a-Al$_{2}$O$_{3}$ with OH coverage of 7.2 nm⁻², surface Al atom (bonded to 4 O; 3.4 Å below the adsorbate-free surface's top heavy atom) beside intact adsorbed MoF6, surface coverage 0.90 nm⁻²
functional: PBEsol ΔSCF on r2SCAN+rVV10 geometries
remark: its lab check passed, but had no case like this; one small patch, and a learned potential made the glass; the surface is metastable, as it has a lower form; includes a rearrangement of the slab; at best metastable, as a reacted form is lower; a bond of the surface opens
aluminum 2p3/2 core-electron binding energy shift (ΔCEBE) from the same level in the substrate: 0.75 eV